Calculated properties

Calculations on orthorhombic ordered Hf2Sb0.75As0.25 [Amm2, no. 38] with r2SCAN meta-GGA yield an average distance d_avg from Sb to the 9 nearest atoms of 2.941 Å.

With r2SCAN meta-GGA, we obtain for monoclinic Bi1 In1 Pd2 Sb1 [C2/m, no. 12] an average distance d_avg from Sb to the 9 nearest atoms of 3.095 Å.

Calculations on monoclinic Bi3 Hf4 Sb1 Ti8 [Cm, no. 8] with r2SCAN meta-GGA yield an average distance d_avg from Sb to the 9 nearest atoms of 2.923 Å and an average distance d_avg from Bi to the 9 nearest atoms of 2.954 Å.